DFT results

According to r2SCAN meta-GGA, KMnF₂Cl₂ (No. 12) (remark: not the ground state) has a unit cell dimension a of 9.780 Å, a lattice parameter b of 7.260 Å and a c-axis lattice parameter of 3.702 Å.
According to DFT (PBEsol), a vanadium atom occupying a Ti lattice site (site 2 of 2) in Zr₂Ti₄CrN₇ (zirconium titanium chromium nitride) (No. 139) (25% V) (remark: not the ground state) has a unit cell dimension a of 3.053 Å, a c-axis lattice parameter of 29.89 Å, an avg. dopant–NN distance (6 neighbors) of 2.150 Å and a lattice volume change on a per-atom basis of -0.993 %.
At the r2SCAN meta-GGA level, intermetallic ZrTiNb₂Mn₈ (No. 156) shows a Poisson's ratio (Voigt–Reuss–Hill average) of 0.414, a longitudinal sound velocity vl (polycrystalline) of 6.089 km/s, a S-wave velocity of the polycrystalline material of 2.335 km/s and a θD^el of 334.8 K.
According to r2SCAN meta-GGA, an atomically thin sheet of Sb₂STe₂ (remark: doubtful) has an ionization potential (IP) of 5.56 eV.
At the r2SCAN meta-GGA level, Pd₂AuSe₃ (palladium gold selenide) (No. 164) shows a DOS within ~0.4 eV of EF of 0.329 states/eV per atom.
At the r2SCAN+D3(BJ) level, ThOHCl (R-3m) shows a theoretical largest spacing between adjacent energy levels near the Fermi level of 4.147 eV and a theoretical occupied-unoccupied gap of 4.147 eV.
According to AM05, the (0 0 1) facet of intermetallic Pd₅Al₂ (No. 15) (10.7 Å film) has a DOS within ~0.2 eV of EF of 0.422 states/eV per atom.
According to r2SCAN meta-GGA, the (101̄0) facet of BaGdO₃ (barium gadolinium oxide) (No. 167) (5.3 Å film) has a maximum spin magnetic moment on a single atom of 6.711 μ_B.